Task: estimate the transition-state theory on r²SCAN+rVV10 result for MoOCl4 adsorbed on amorphous Ta2O5 with 4.7 OH per nm² (1.27 nm² cell) (remark: not checked against measurements; includes a surface proton's move; one patch of a glass that a learned potential made; the slab has a lower form).
Answer: Arrhenius activation energy Ea,des for desorption of the intact molecule, T = 250 °C 1.53 eV, log10 of the prefactor of molecular desorption in s⁻¹ at 250 °C 17.4, base-10 logarithm of the rate constant for desorption of the intact molecule in s⁻¹ at 150 °C -0.9, base-10 logarithm of the rate constant for desorption of the intact molecule in s⁻¹ at 250 °C 2.6, base-10 logarithm of the rate constant for desorption of the intact molecule in s⁻¹ at 350 °C 5.0 and base-10 logarithm of the rate constant for desorption of the intact molecule in s⁻¹ at 450 °C 6.7

Q: What does r²SCAN ΔSCF on r²SCAN+rVV10 geometries give for an N atom (in C6H15HfN2; bonded to 2 C and Hf, and to Hf of the surface; N-C 1.47 to 1.49 Å, N-Hf 2.16 Å, N-surface Hf 2.49 Å) of the adsorbed product of the step O-Hf(NEtMe)3* → O-Hf(NEtMe)(NMeCHMe)* + HNEtMe (earlier: Hf(NEtMe)4 binds at O-H and loses NEtMe as HNEtMe) on hydroxylated monoclinic HfO2(-111) surface (2.3 terminal OH/nm², 2.3 bridging OH/nm²) (0.76 nm⁻² coverage) (remark: its lab check passed, but had no case like this; the product may have lower forms)?
A: The BE(N 1s) relative to E_vac of the surface prior to adsorption (single-line experimental calibration) is 403.25 eV.

Q: What does transition-state theory on ωB97M-V//r²SCAN+rVV10 give for RuO4 adsorbed on amorphous SiO2 slab bearing 4.1 surface Si-CH3 groups per nm² (1.45 nm² supercell, gas pressure 10 Pa) (remark: not checked against measurements; a lower, reacted state exists; one patch of a glass that a learned potential made; the slab may have a lower form)?
A: The base-10 logarithm of the equilibrium fractional coverage of the intact adsorbate at 250 °C, without reactions is -6.8.

Q: What does rev-vdW-DF2 give for cyclo[CH(CH2CH3)CH2CH2CH2CH2] adsorbed on Rh(111)?
A: The max. C-C bond length (adsorbate) is 1.55 Å and the r(C–H) within the adsorbate is 1.14 Å.

Q: What does HSE06 on r²SCAN geometries give for an H atom (neighbours Zn at 1.72 Å (which has 4 O), In at 1.94 Å (5 O); nearest O at 2.50 and 2.52 Å) at an O vacancy holding one H (charge +1; as H on metal; the missing O was bonded to 3 In and 1 Zn; nearest metals Zn at 2.1 Å, In at 2.1 Å, In at 2.6 Å, In at 2.8 Å and Ga at 3.0 Å) in a-InGaZnO4 (remark: such values missed their lab check, which had only other elements; a learned potential made the glass; the structure isn't a minimum in HSE06; the sign means little, as η is near 1)?
A: The C_Q (e²qQ/h) of ²H is 0.038 MHz and the asymmetry parameter η of the electric field gradient tensor is 0.93.

Task: estimate the rev-vdW-DF2 result for O2 adsorbed on the Si-terminated Mo5Si3(110) surface (remark: some starts fell apart, so it may be short-lived).
Answer: change in zero-point vibrational energy (ZPVE) upon adsorption 0.05 eV, Bader net charge Q_ads -1.61 e, adsorbate-induced work function change, one adsorbate per 1.01 nm² 0.54 eV and ω_max of the adsorbate (harmonic) 627 1/cm

Task: estimate the rev-vdW-DF2 result for Si2H6(ads) → SiH3SiH2(ads) + H(ads) on Mo(110) at a N(CH3)2 precoverage of 2.7 nm⁻² (lateral cell area: 1.12 nm²) (remark: this method missed its lab check on clean surfaces' barriers; the layer rearranges into a higher form than its reference, and a lower one may exist; an adsorbate has partly split; an adsorbed state may be short-lived; no saddle was found on the path; a reactant or product has no intact minimum; further bonds break past the saddle).
Answer: energy of the highest point on the proposed reaction path with respect to the isolated adsorbed products 3.57 eV

Q: What does PBEsol at r²SCAN's lattice give for H in an interstitial position (H_i) in β-Si3N4 (charge state +1, C3 symmetry)?
A: The bond length r(H–N) in the defect centre is 1.113 Å and the H···N distance from the defect H atom to the nearest acceptor it points toward is 1.569 Å.

Q: What does DFT-r2SCAN give for the (111) SESF in cubic Cu3Pd [#221] (two neighbouring planes each slipped by 1/3[-1-12]) (remark: rough)?
A: The excess volume per unit fault area, ΔV/A is -0.04 Å.

Task: estimate the rev-vdW-DF2 result for the band of the umbrella of GeH3 bonded to Si (one mode per cell) at the reacting site after the step GeH4(g) → GeH3* + H* (at the two atoms of one dimer (bare Si and bare Si)) on clean Si0.75Ge0.25(001)-2×1 (A_cell = 2.4 nm²) (remark: not checked against measurements; the product may have lower forms).
Answer: IIR per cell (E ⊥ surface) 77 km/mol

Q: What does r²SCAN+rVV10 give for adsorbed PH3 on θ-phase TaN(0001) with every next-layer N site taken by NH (not dissociated, surface concentration 1.12E14 cm-2) (remark: an idealized termination)?
A: The sum of the net atomic Bader charges over the adsorbate is 0.00 e and the adsorption-induced work function change is 0.00 eV.

Q: What does binary-encounter-Bethe (BEB) theory on Hartree-Fock orbitals with an ωB97M-V threshold give for gaseous MoO2Cl2(OH2) (name: aquadichlorodioxomolybdenum) (remark: not checked against measurements; Hartree-Fock's electronic state may differ from DFT's)?
A: The total electron ionization cross section at 12 eV is 0.0462 Å², the total electron ionization cross section at 15 eV is 0.880 Å², the total electron ionization cross section at 20 eV is 3.64 Å², the total electron ionization cross section at 30 eV is 8.11 Å², the total electron ionization cross section at 50 eV is 12.3 Å² and the total electron ionization cross section at 70 eV is 13.6 Å².

Task: estimate the HSE06 on r²SCAN+rVV10 geometries result for a bilayer of WSSe (Se-W-S from the bottom) on MoSSe (S-Mo-Se from the bottom) in AbA CaC stacking (anion positions in capital letters, lowest plane first, strained to remove the lattice mismatch) (remark: not checked against measurements).
Answer: calculated electronic band gap 1.8 eV

Q: What does transition-state theory on optB88-vdW//r²SCAN+rVV10 give for the reaction Mo(C6H6)2 → C12H11Mo* + H* (by C-H scission) on bare Ru(0001) (1.01 nm² cell, gas at 10 Pa) (remark: r2SCAN+rVV10 missed its lab check on sticking probabilities; a structure isn't fully relaxed; assumes that the H is carried off; crowded by its periodic images; the adsorbed molecule has a nearly broken bond)?
A: The log10 of the net turnover frequency in s⁻¹ at 150 °C, neglecting competing reactions is 1.9, the log10 of the net turnover frequency in s⁻¹ at 250 °C, neglecting competing reactions is 3.9, the log10 of the net turnover frequency in s⁻¹ at 350 °C, neglecting competing reactions is 4.1 and the log10 of the net turnover frequency in s⁻¹ at 450 °C, neglecting competing reactions is 4.1.

Task: estimate the PBE0-D3(BJ) result for the gas-phase reaction GeCl3(OiPr) → GeCl3 + OiPr.
Answer: d_reactant(Ge-O), leaving ligand 1.731 Å, total Wiberg-Mayer bond order to the dissociating ligand 0.82, inverse compliance constant of the breaking bond 446 N/m, Bader charge of the leaving ligand in the reactant -0.56 e and De to unrelaxed fragments 364 kJ mol⁻¹

Task: estimate the HSE06 on r²SCAN geometries result for a Zn atom (bonded to 4 O; 3.97 Å from the defect) at interstitial H (charge -1; as a hydroxyl; nearest metals Zn at 2.4 Å, Zn at 2.5 Å, Zn at 2.5 Å, Zn at 2.5 Å and Zn at 2.6 Å) in non-crystalline In-Zn oxide of metal composition In:Zn = 1:5 (remark: such values missed their lab check; a learned potential made the glass; it may ionize in a larger cell; metals trap two of the electrons, and in HSE06 such forms are almost never as stable as charge +1).
Answer: ⁶⁷Zn NMR quadrupolar coupling parameter C_Q 27.5 MHz

Q: What does DFT-r2SCAN give for an O atom (bonded to 1 In, 1 Ga and 2 Zn; 3.24 Å from the defect) at an O vacancy holding one H (charge +1; as H on metal; the missing O was bonded to 1 Ga and 2 Zn; nearest metals Ga at 1.8 Å, Zn at 2.0 Å, Zn at 2.5 Å, Zn at 3.5 Å and Zn at 3.7 Å) in In-Ga-Zn oxide (amorphous, 1:1:2 metal atomic ratio) (remark: not checked against measurements; a learned potential made the glass; without the cell's charged background, about 0.2 eV higher per unit of positive charge; with the core hole its sign may differ)?
A: The initial-state O 1s core-level binding energy shift relative to the O average in the defect-free film is 0.01 eV and the initial-state O 1s core-level binding energy shift relative to the same atom in the defect-free structure is 0.05 eV.

Q: What does ωB97M-V//PBE0-D3(BJ) give for gaseous RhF6?
A: The energy of the broken-symmetry doublet relative to the quartet is 46.5 kJ/mol.

Q: What does r²SCAN+rVV10 give for the reaction Si2H6(g) → SiH3* + SiH3* (dissociative adsorption; the two halves go to the two atoms of one dimer) at whichever two nearby dimer atoms give the lowest path (bare Si and bare Si) on clean Si(001)-(2×1) under +1.5% biaxial strain (lateral cell area of 2.44 nm²)?
A: The ZPE contribution to the surface reaction barrier Ea, referenced to the adsorbed reactant is -0.05 eV, the zero-point vibrational energy (ZPVE) correction to the TS energy, relative to the separated reactants is -0.02 eV, the zero-point energy correction to the adsorption energy before reaction is 0.03 eV and the zero-point vibrational energy (ZPVE) correction to the reaction energy of the product relative to the separated reactants is 0.05 eV.

Task: estimate the r²SCAN+rVV10 result for a gain peak (mostly the Si-H stretch of SiH3 bonded to Si) in the infrared difference spectrum (after less before, reacting groups only, field normal to the surface, 20 cm-1 line width) of the step SiH4(g) → SiH3* + H* (at the two atoms of one dimer (bare Si and bare Si)) on clean Si0.5Ge0.5(001)-2×1 (2.5 nm² cell) (remark: the product may have lower forms).
Answer: harmonic frequency ω 2204 1/cm

Q: What does r²SCAN+rVV10//rev-vdW-DF2 give for HCOOH(a) → HCO(a) + OH(a) on fluorine-precovered iridium (111) at 11.6 F nm⁻² (lateral cell area: 1.03 nm²) (remark: the same calculation in rev-vdW-DF2 missed its lab check on clean surfaces' barriers)?
A: The activation energy (Ea) relative to the adsorbed reactant state is 0.68 eV, the Ea,rev (from separately adsorbed products) is 0.39 eV and the difference in gas-referenced transition-state energy between the covered and clean surfaces (covered − clean) is -0.74 eV.

Task: estimate the ωB97M-V without VV10//ωB97X-D3(BJ) result for gaseous HfCl(OH) (name: chloro(hydroxo)hafnium) (remark: not checked against measurements; the spin-orbit correction may lower a closed shell slightly too much).
Answer: mean electronic polarisability at zero frequency 12.1 Å3

Q: What does r²SCAN + transition-state theory with r²SCAN vibrations give for the Al adatom on Al-terminated D019 Al3Y(10-11) (without reconstruction, thermodynamically most stable termination) (remark: this method missed its lab check on pure metals' adatoms; this ideal face wouldn't be stable in equilibrium)?
A: The lg D_defect (D in cm²/s, 300 °C, ⊥ [010]) is -9.1.

Q: What does r²SCAN+rVV10 give for adsorption structure of PCl3 on bare, non-hydroxylated α-Al2O3(0001) (not dissociated, surface concentration 0.73E14 cm-2) (remark: at best metastable, as a reacted form is lower in r2SCAN+rVV10)?
A: The sum of the net atomic Bader charges over the adsorbate is 0.00 e and the adsorption-induced vacuum level shift is -0.41 eV.